amorphous Al2O3; r2SCAN on r2SCAN+rVV10 cells (remark: a learned potential made the glass); static dielectric constant 7.99; electronic dielectric constant 2.79